## Si0.5Ge0.5(100)-(2×1), with one H on each dimer atom, recoil ejection of SiH from the surface, kick 25° from the outward normal at a random open azimuth to the group SiH as a whole, which has 3 Si-Ge bonds to the surface and whose Si lies 1.47 Å below the highest atom, 1.22 nm² cell at 0 K, one trajectory after a recoil of 8.095 eV
r2SCAN molecular dynamics results
SiH height at 8.74 fs relative to its initial position: 0.56 Å
SiH height at 16.92 fs relative to its initial position: 1.02 Å
SiH height at 29.1 fs relative to its initial position: 1.53 Å
SiH height at 45.59 fs relative to its initial position: 2.03 Å
SiH height at 68.07 fs relative to its initial position: 2.51 Å
SiH height at 100.56 fs relative to its initial position: 3.02 Å

## freestanding anatase (I41/amd) TiO2 (101) slab with 4 cation layers, 2×1 cell, with 2 × (O replaced by 2 F) on each face per 39 Å² cell
r2SCAN on r2SCAN+rVV10 geometries results
remark: not checked against measurements; these methods wrongly put other TiO2 phases below rutile
energy relative to the bulk rutile (P42/mnm) phase and free HF and H2O at 0 K: -221.9 meV per cation
bulk transformation energy from rutile (P42/mnm) to the polymorph from which the slab was cut: -42.5 meV per cation

## α-cristobalite SiO2(101) surface with 4.9 Si-H groups per nm², reaction Si-H* + MoOCl4 → Si-(MoOCl4·H)*, surface cell area 1.63 nm², p = 10 Pa
transition-state theory on rev-vdW-DF2//r2SCAN+rVV10 results
remark: this method missed its lab check on sticking probabilities; with estimated vibrations
decadic logarithm of the rate coefficient in s⁻¹ for reaction out of the adsorbed state at 250 °C: -0.2

## amorphous InGaZnO4 (cooled at 270 K/ps), In atom (bonded to 6 O; 3.31 Å from the defect) at interstitial H (charge -1; as H on metal; nearest metals Zn at 1.7 Å, In at 1.8 Å, Ga at 2.5 Å, Zn at 3.3 Å and Zn at 3.3 Å)
r²SCAN results
remark: not checked against measurements; a learned potential made the glass; usually not the lowest form at this charge; without the cell's charged background, about 0.2 eV higher per unit of positive charge; with the core hole its sign may differ
In 1s XPS binding energy shift (initial-state approximation) referenced to the mean of all In sites in the defect-free film: -0.13 eV
initial-state ΔBE(In 1s) vs. the same atom without the defect: 0.24 eV

## In-Ga-Zn oxide (amorphous, 5:1:6 metal atomic ratio), O atom (bonded to 1 In and 3 Zn; 3.29 Å from the defect) at interstitial H (charge -1; as a hydroxyl; nearest metals Zn at 2.4 Å, In at 2.6 Å, In at 2.8 Å, In at 2.9 Å and In at 3.1 Å)
HSE06 on r2SCAN geometries results
remark: such values missed their lab check; a learned potential made the glass; metals trap two of the electrons, and in HSE06 such forms are almost never as stable as charge +1; includes a lasting rearrangement of the glass
¹⁷O quadrupole coupling constant (C_Q): -1.34 MHz

## ferroelectric orthorhombic hafnium(IV) oxide, aluminum replacing hafnium, charge +1, spin 1, about C1 symmetry, nucleus: Hf with 7 O at 2.08 to 2.22 Å, 2.16 Å from the atom with the most spin
HSE results
remark: a lower, rearranged state exists; the electron may be partly the host's own
spin density integrated over the atom's Voronoi cell: -0.012 electrons
PAW-sphere s spin population of the atom: -0.001 electrons
atomic p spin population ρ_p (PAW sphere): -0.001 electrons
d-orbital spin population in the atom's PAW sphere: -0.011 electrons

## reaction 1/4 [CuCl]4(g) + 1/2 H2(g) → Cu(s) + HCl(g)
ωB97M-V with measured sublimation enthalpies results
remark: this method missed its lab check
heat of reaction at 298 K (ΔH): 0.03 eV

## interstitial O in amorphous In-Ga oxide (In:Ga = 1:2), at a site where it rests at charge 0 as a peroxide ion, with O bonded to Ga at 1.95 Å, In at 2.25 Å, and O bonded to Ga at 1.97 Å, In at 2.30 Å
HSE results
remark: a learned potential made the glass; not checked against measurements, and a related check on crystals missed; the RPA puts such levels lower in energy; one site in one model; includes a lasting rearrangement of the glass
(0/2-) defect level below the bottom of the conduction band: 1.21 eV

## pseudomorphic Pd on Ag(110)
GGA-PBEsol results
remark: the same calculation in r2SCAN+rVV10 missed its lab check on wetting
per-atom energy of deposited monolayer 1 relative to the unstrained bulk metal (negative if the film wets the substrate): 0.33 eV
formation energy per atom of monolayer 2 relative to the unstrained bulk metal: 0.15 eV
formation energy per atom of monolayer 3 relative to the unstrained bulk metal: 0.08 eV
Δγ = (E_ML/sub − E_sub − N E_bulk)/A: 0.46 J m-2
E_b per atom at 1 ML vs. free atoms (positive = bound): 4.11 eV
overlayer-to-subsurface energy difference per atom, E_sub − E_surf, for the first ML capped by one substrate layer: -0.38 eV

## Ir(111) surface with a 1/4 ML (2×2) oxygen overlayer in fcc hollow sites, surface O atom (bonded to 3 Ir, and to Zr of the adsorbate; 0.2 Å above the adsorbate-free surface's top heavy atom) beside intact adsorbed ZrCp(NMe2)3, θ = 0.98 nm⁻²
r2SCAN ΔSCF on r2SCAN+rVV10 geometries results
remark: its lab check passed, but had no case like this
O 1s binding energy (referenced to the Fermi level, calibrated to one measured line): 530.15 eV

## cleavage of hydrogen from surface-bound Si2H6, with SiH3SiH2 and H both staying adsorbed, on C54-TiSi2(111) terminated by silicon
RPBE//rev-vdW-DF2 results
remark: not checked against measurements
energy of reaction with all species adsorbed separately: -0.34 eV

## aqueous acid attack by H3O⁺ on cluster-modeled SiCN (Si(OH)3-NHSi(CH3)3) with hydrolytic Si-N bond rupture, explicit solvation by 3 further H2O, 1 mol dm⁻³ etchant, by an associative mechanism
ωB97M-V/SMD//B3LYP-D4 results
remark: this method missed its lab check; the vibrations don't confirm a saddle
first transition-state free energy referenced to the reactants at infinite separation (silicon–oxygen bond formation, 25 °C): 21.4 kJ/mol

## an isolated pair of neutral Ar and As atoms, lowest electronic state found, relative to the separate atoms
scalar-relativistic Hartree-Fock results
remark: not checked against measurements
potential energy of interaction with the atoms 1.1 Å apart: 76.84 eV
potential energy of interaction with the atoms 1.2 Å apart: 52.02 eV
potential energy of interaction with the atoms 1.3 Å apart: 35.34 eV
potential energy of interaction with the atoms 1.4 Å apart: 24.26 eV
potential energy of interaction with the atoms 1.5 Å apart: 16.94 eV
potential energy of interaction with the atoms 1.6 Å apart: 12.11 eV

## amorphous ternary oxide containing gallium and zinc in a mole ratio of 5 to 1, Ga atom (bonded to 4 O; 3.03 Å from the defect) at interstitial H (charge -1; as H on metal; nearest metals Ga at 1.6 Å, Ga at 2.4 Å, Ga at 2.9 Å, Ga at 3.0 Å and Zn at 3.1 Å)
HSE06 on r2SCAN geometries results
remark: such values missed their lab check; a learned potential made the glass; usually not the lowest form at this charge
⁷¹Ga QCC (C_Q): 17.6 MHz

## wurtzite gallium mononitride, nitrogen antisite on the gallium site, charge +1, C3v symmetry, local vibrational mode: the 2nd highest of 5, mainly a stretch of N-N, degenerate, in a phonon gap
r²SCAN results
remark: its lab check passed, but had no case like this
wave number within the harmonic approximation: 512 cm⁻¹
harmonic frequency ω with nitrogen-15 substituted for the defect's nitrogen-14 atom: 509 cm⁻¹
harmonic vibrational wavenumber after ¹⁴N → ¹⁵N isotopic substitution of one N atom 1.51 Å from the defect's N: 506 cm⁻¹

## gaseous GeMe3(Me-amd), name: (N,N'-dimethylacetamidinato)trimethylgermane
ωB97X-D3(BJ) results
C-Ge-N bond angle (min.): 83 °
widest C–Ge–N angle: 158 °
N–Ge–N angle: 54 °